{"compound": "B3 beryllium sulfide", "method": "GGA-PBE", "remark": "without LO-TO splitting", "highest-frequency Γ mode without LO–TO splitting [cm⁻¹]": 560}